Calculated properties

crystal  space group  system  functional  remark  result
Sc₃SiSe  P2₁/m, no. 11  (100) slab, 14.9 Å film  DFT (LDA)  doubtful: it includes the strain energy of another functional's geometry  surface formation energy 1.00 J/m2
cobalt(III) chloride  -  sheet  vdW-DF-cx  -  E_vac − E_VBM 6.36 eV
Y6RhIn2  P-62m  neutral Y-on-In antisite, 27-atom cell, from the pure elements  DFT-r2SCAN  -  formation enthalpy 1.63 eV
ScGeSb₃Te₇  P3m1, no. 156  bismuth-on-tellurium substitution (Bi(Te)) (site 6 of 7), 1 in 28  PET-MAD-S 1.6 (machine-learned potential)  doubtful: it includes the strain energy of another functional's geometry  substitutional energy 1.13 eV
Ta4Rh5  I4/mmm  -  DFT-HSE06  doubtful: it includes the strain energy of another functional's geometry  ΔHf -0.67 eV atom⁻¹
Nb2CrFe3  R-3m  Cu substituting for Cr, 1 in 4  PBEsol+DMFT  -  max. long-lived d moment (PM state) 0.580 μB; highest instantaneous on-site magnetic moment of the d electrons 1.989 μB
Al₂Zr₃HfC₂  P3m1, no. 156  neutral aluminum self-interstitial (Alᵢ), 32-atom cell, from the pure elements  DFT-PBEsol  -  formation enthalpy -0.80 eV
BaAs₂P  C2/m, no. 12  -  r²SCAN0  -  cell volume per atom 26.8 A^3/atom
L21 AlCo₂Ti  -  rhenium-on-titanium substitution (Re(Ti)), 1 in 8  OFR2  -  density of electronic states g(E) within roughly 0.4 eV on either side of the Fermi level 0.377 states/eV per atom; spin polarization near the Fermi level 87.13 %; net magnetic moment of the simulation cell (spin only) 11 μB; largest atomic spin magnetic moment 0.932 μB
graphite (C)  P63/mmc  Cl substituting for C (site 2 of 2), 1.56% Cl  r²SCAN+rVV10  doubtful: the cell's symmetry or starting geometry may have kept it from a lower structure  cell parameter a 2.473 angstrom; c-axis length 6.667 angstrom; average distance from the dopant site to its 3 nearest neighbors 1.707 angstrom; per-atom volume change ΔV/V0 1.384 %
scheelite-type BiLiF₄  -  (101) slab, 14.3 Å film  r²SCAN+D4  -  computed Eg^dir 5.508 eV
Mg₃Rb₂GeP₄  C222, no. 21  neutral interstitial helium (Heᵢ), 30-atom cell  DFT-r2SCAN  -  largest atomic shift in the host crystal 0.274 angstrom
YbPt2B  P6222  (11-20) surface, 6.2 Å film  r²SCAN+SOC  doubtful: it includes the strain energy of another functional's geometry  surface formation energy 1.81 J/m2
Hf3ZrSe3Te5  P3m1  Bi substituting for Te (site 1 of 5), 1 in 20  MS0  -  density of electronic states g(E) within roughly 0.4 eV on either side of the Fermi level 0.212 states/eV per atom
Al₄InSb₅  I4̄m2, no. 119  (100) slab, 8.8 Å film  PET-MAD-S 1.6 (machine-learned potential)  -  surface formation energy 0.61 J/m2
PtTeSe₃S  P1, no. 1  -  B1WC  doubtful: it includes the strain energy of another functional's geometry  alloy formation enthalpy from the C2/m parent compounds PtTeSe₄ and PtTeS₄ 1.322 meV/atom